Simulation summary

PBEsol on HSE06 geometries run on zinc-blende GaP (space group F-43m), N on P's site next to O on P's site, charge 0, spin 1/2, about Cs symmetry, nucleus: P with 4 Ga at 2.35 to 2.43 Å, 2.43 Å from the atom with the most spin, mean of 2 alike (remark: the isotropic part lacks core polarization; in a test radical the isotropic part was over 25% off the all-electron value) finished: isotropic hfcc a(³¹P) = 113 MHz, b(³¹P) (A∥ = a + 2b) = 19.4 MHz